PBE run on F4GaTl (No. 119) finished: average electron effective mass = 0.60 m_0
PBEsol run on InLa2O6Sc (No. 14), (001) biaxial strain, ε = +2.4% finished: average electron effective mass = 0.58 m_0
PBE run on MgO2Zn (No. 156), +1% (0001) biaxial strain, out-of-plane dimension fixed finished: average electron effective mass = 0.25 m_0
PBEsol run on Hf2O8TiZr (No. 21), (001) biaxial strain, ε = +2.4% (remark: doubtful) finished: average electron effective mass = 0.94 m_0
PW91 run on BiCl12Cs4Ta (No. 166), (0001) biaxial strain, ε = -0.5% (remark: doubtful) finished: average electron effective mass = 4.62 m_0
PBEsol run on CaO6Zn5 (No. 146) finished: average electron effective mass = 0.20 m_0
PBEsol run on Ba3Hf2O9Pb (No. 123) finished: average electron effective mass = 0.33 m_0
GFN1-xTB (tight binding) run on Mo3S8W (No. 25) (remark: doubtful: it relaxed to a cell whose proportions differ from the given one's by over 8%) finished: average electron effective mass = 0.83 m_0